r2SCAN predicts that Ta on Ga's site in beta-Ga2O3 in C2/m (on the Ga site with 6 O neighbours at a mean 2.00 Å, net spin 0 μB at charge +2 and 1 μB at charge +1) (remark: one charge would lose its carrier to a band; such values missed their lab check) has a Franck–Condon energy EFC in final charge state +2, from the ground-state geometry of initial charge state +1 of 0.94 eV, a mean number of phonons emitted (Huang–Rhys factor) on relaxing in charge state +2 from the charge +1 geometry of 19, an effective phonon energy ħΩ in charge state +2, along the +2/+1 configuration coordinate of 43 meV and an effective phonon energy ħΩ in charge state +1, along the +2/+1 configuration coordinate of 35 meV.
TASK on r2SCAN geometries predicts that InSb:Mg (F-43m, N_Mg = 2.3×10²⁰ cm⁻³, 1.56% of In sites) (periodic doping, neutral charge state, lattice vectors held at pristine r2SCAN+rVV10 values, SOC off) (remark: not checked against measurements) has an EV − EF of 0.131 eV and a distance of the Fermi level below the bottom of the conduction band of 0.571 eV.
HSE06 ΔSCF on r2SCAN+rVV10 geometries predicts that a surface Ge atom (bonded to 3 Ge, and to Hf of the adsorbate; 0.3 Å above the adsorbate-free surface's top heavy atom) beside the adsorbed product of the step Ge-H* + Hf(NMe2)4 → Ge-Hf(NMe2)3* + HNMe2 on Ge(111) surface with each outermost Ge atom capped by one H atom (at a coverage of 0.80/nm²) (remark: its lab check passed, but had no case like this; a 3p hole stands in for the 3d one; the product may have lower forms) has a binding energy Eb of the germanium 3d5/2 level with respect to the vacuum level of the surface without adsorbates (calibrated to one measured line) of 33.51 eV and an EB(Ge 3d5/2) − EB(substrate Ge 3d5/2) of -0.31 eV.
RPBE//rev-vdW-DF2 gives CoCl2 adsorbed on Si-terminated CoSi2(111) precovered with 3.6 N(CH3)2 per nm² (1.12 nm² cell) (remark: the same calculation in rev-vdW-DF2 missed its lab check on clean surfaces) an energy of adsorption (negative = exothermic) of -1.62 eV and a ΔΔE_ads vs. clean surface (positive = weaker binding) of 0.75 eV.
rev-vdW-DF2//r2SCAN+rVV10 gives the removal of one surface atom as AuF(g) on F-adsorbed Au(100) (θ = 5.9 F/nm², initially adsorbate-free surface) (A = 1.34 nm² per surface cell) (remark: not checked against measurements; an upper bound) a lowest removal energy found among the sites, with any ligands supplied by the surface of 3.23 eV.
r2SCAN+rVV10 on rescaled PBEsol geometries predicts that adsorbed atomic O on the (111) surface of Al in Fm-3m (unreconstructed, with the B step (close-packed, with a triangular microfacet), on the vicinal (332) surface with terraces 13.1 Å wide, one O per 8.5 Å of step, with O at the step, bonded to 2 Al of the step's edge and 1 Al of the step's foot) (remark: not checked against measurements) has a ΔE vs. lowest-energy terrace site of 0.13 eV.
r2SCAN predicts that a Sn-for-P substitution in GaP (gallium monophosphide) (net magnetization 2 μB (q = +1), 1 μB (q = 0)) (remark: the spin is unsure; from an extrapolated curve; such values missed their lab check) has a Franck–Condon energy EFC in final charge state +1, from the ground-state geometry of initial charge state 0 of 0.12 eV and a mean number of phonons emitted (Huang–Rhys factor) on relaxing in charge state +1 from the charge 0 geometry of 5.8.
PBEsol gives an adsorbed Mg monomer at a type-B step (triangular microfacet) on Ir(111) an energy at the lower step edge relative to the terrace of -0.711 eV.
r2SCAN+rVV10 predicts that the reaction GeH3SiH3(g) → GeH2SiH3* + H* (dissociative adsorption) at the two atoms of one dimer (bare Si and bare Si) on otherwise hydrogen-terminated Si(001)-2×1 surface (lateral cell size 2.36 nm²) (remark: not checked against measurements) has an energy change on reactant adsorption (adsorbed minus separated) of -0.52 eV and a product energy relative to the isolated reactants of -2.70 eV.
LAK on r2SCAN geometries predicts that an O atom (bonded to 1 In and 2 Ga; 3.45 Å from the defect) at an O vacancy (charge 0; the missing O was bonded to 1 In and 2 Ga; nearest metals In at 1.6 Å, Ga at 1.7 Å, Ga at 2.4 Å, Ga at 3.2 Å and Ga at 3.7 Å) in amorphous In-Ga mixed oxide with a molar In-to-Ga ratio of 1:2 (remark: such values missed their lab check; a learned potential made the glass) has a ¹⁷O quadrupole coupling C_Q (eQV_zz/h) of 5.01 MHz.
r2SCAN predicts that an O atom (bonded to 2 In and 2 Zn; 2.73 Å from the defect) at interstitial H (charge -1; as H on metal; nearest metals Zn at 1.7 Å, Zn at 1.8 Å, Zn at 2.8 Å, Zn at 3.0 Å and In at 3.0 Å) in In-Ga-Zn oxide (amorphous, 1:1:2 metal atomic ratio) (remark: not checked against measurements; a learned potential made the glass; usually not the lowest form at this charge; without the cell's charged background, about 0.2 eV higher per unit of positive charge; with the core hole its sign may differ) has an initial-state O 1s core-level binding energy shift relative to the O average in the defect-free film of -0.22 eV and an initial-state O 1s core-level binding energy shift relative to the same atom in the defect-free structure of -0.04 eV.
RPBE on r2SCAN geometries gives a Be-for-B substitution in TiB2 (titanium diboride) in P6/mmm (chemical-potential range limited by precipitation of the pure elements or by vacancies forming spontaneously, without other compounds as competing phases) (remark: not checked against measurements; may not be converged with the cell's size) a heat of solution of bulk beryllium at the Ti-rich limit of -0.30 eV and a heat of solution of bulk beryllium at the B-rich limit of 1.25 eV.
PBEsol predicts that the band of the symmetric C-H stretch of CH3 bonded to C (one mode per cell) at the reacting site after the step O-H* + O-Si(nPr)Cl2* → (O)2Si(nPr)Cl* + HCl (earlier: Si(nPr)Cl3 binds at O-H and loses Cl as HCl) on amorphous SiO2 with 4.1 OH per nm² (1.5 nm² cell) (remark: such values missed their lab check in r2SCAN+rVV10; one small patch, and a learned potential made the glass; the product may have lower forms) has a harmonic normal-mode frequency of 2946 cm-1.
ωB97X-V gives an intermediate complex in the ligand exchange MoCl4 + Al(C2H5)3 → Mo(C2H5)Cl3 + Al(C2H5)2Cl in the gas phase (triplet state, old and new bonds both present) an Al-Cl bond distance (bond that forms during the reaction) of 2.21 Å and a bond order (Mayer) of the Al–Cl bond formed on going from reactants to products of 0.77.
DD-PBE0 gives an interstitial O2 molecule in amorphous In-Ga oxide (In:Ga = 1:5) (mean over sites beside voids) (remark: a learned potential made the glass; not checked against measurements; only 4 of 8 sites gave a value; it may sooner change its charge at most sites; a lower hop is often missed; one hop doesn't show how mobile it is; the sites that gave a value needn't be typical) a barrier height of the easiest single hop of O2 to a new site, charge state 0 of 2.08 eV.
PBE0-D3(BJ)//ωB97X-D3(BJ) gives the gas-phase oxidative addition of CH4 to Rh(Me-amd)(CO) to give RhH(Me-amd)(CH3)(CO) (Me-amd: N,N'-dimethylacetamidinate) (remark: the same calculation in ωB97M-V missed its lab check on activation energies) an enthalpy barrier at 298 K with respect to the free reactants on the singlet potential energy surface of -19.0 kJ mol⁻¹.